Calculated properties

At the DFT-HSE06 level, SnAgF₃ [P1] shows a calculated band gap of 2.73 eV.